{"formula": "geikielite (MgTiO3)", "sg": "R-3", "case": "at 5 GPa", "xc": "PBE", "computed smallest direct gap [eV]": 3.630, "experimental value": "MgTiO3 (R-3) at ambient pressure: band gap 3.7 eV (298 K)"}
{"formula": "GaAl₃As₄", "sg": "No. 215", "case": "constrained to the InAl₃As₄ lattice", "xc": "LDA", "computed smallest direct gap [eV]": 0.857, "experimental value": "unstrained Ga0.25Al0.75As (alloy, F-43m): smallest direct gap 2.42 eV (300 K, Schottky barrier photoresponse)"}